Simulation summary

dissociation of adsorbed NbBr5 into adsorbed NbBr4 and Br on the H-covered, Si-terminated NbSi2(10-12) surface (9.8 H nm⁻²), surface cell area 1.53 nm² by rev-vdW-DF2 (remark: the surface itself rearranges; the layer rearranges into a higher form than its reference, and a lower one may exist) → breaking Nb-Br bond distance at the TS 3.06 Å, TS imaginary mode frequency with a frozen slab (absolute value) 109 cm-1, net QTAIM charge on the adsorbate in the transition state -1.22 e, ZPE correction to the forward barrier -0.01 eV